When CsRbF3 [Cm] is calculated with r2SCAN, the enthalpy of formation is -2.35 eV/atom.

When Ba3Mn2PtO9 [R-3m] is calculated with r²SCAN+U, the enthalpy of formation is -2.29 eV/atom.

When ZnGe(PO4)2 [C2/m] is calculated with r2SCAN, the shear modulus G is 66.2 GPa, the Young's modulus (Y) is 159 GPa, the Poisson's ratio is 0.20, the density ρ is 4.23 g/cm^3, the bulk modulus of elasticity is 62.1 GPa and the universal elastic anisotropy index is 2.1.

When molybdenum tetraphosphide (MoP4) [C2/c] is calculated with r2SCAN, the C11 is 321 GPa, the C12 is 110 GPa, the C13 is 47.2 GPa, the C22 is 301 GPa, the C23 is 38.9 GPa and the C33 is 294 GPa.

We ran r²SCAN + spin-orbit coupling on Ca2Zn2P3 [C2/m] and found that its spin-orbit-induced spin splitting in the valence band is 0.00 meV, its spin-splitting coefficient αVB is 0.00 eV Å, its conduction-band spin splitting is 0.00 meV and its conduction-band spin-splitting coefficient α is 0.00 eV Å.

We ran r2SCAN on YMgAgIn [F-43m] and found that its free-carrier plasma energy without interband screening is 5.16 eV, its lowest plasmon excitation energy is 11.93 eV, its interband threshold energy Eib is 0.30 eV, its fraction of incident sunlight absorbed by an opaque specimen is 43 %, its light transmittance τv of a 10 nm layer is 27 % and its interband ε2 averaged over 800–2500 nm is 20.

When Fr2ThBr6 [Fm-3m] is calculated with HSE06, the calculated Eg is 5.30 eV.

We ran r2SCAN on terbium oxysulfide (Tb2O2S) [P-3m1] and found that its Bader partial charge averaged over Tb sites is 2.11 e, its Bader partial charge averaged over O sites is -1.41 e and its Bader partial charge averaged over S sites is -1.40 e.